compound & space group & case & method & result \\
\hline
Ga$_{3}$Mn$_{2}$Zr & P4/mmm, #123 & - & DFT (r2SCAN) & net moment 0.00 μB/atom \\
Pb$_{4}$Au$_{3}$CuLa$_{2}$ & P$\bar{4}$m2, #115 & using the La$_{2}$CuAu$_{3}$Sn$_{4}$ cell parameters & DFT (r2SCAN) & computed band gap 0.00 eV \\